Computed values

Q: What does phonons alone in r2SCAN, at 300 K give for Re3Ni in P63/mmc, no. 194?
A: The mean free path of conduction electrons at 300 K with the r2SCAN meta-GGA is 14.9 nm.

Q: What does phonons alone in r2SCAN, at 300 K give for Mg3Zn in P63/mmc, no. 194?
A: The mean free path of conduction electrons at 300 K with the r2SCAN meta-GGA is 18.7 nm.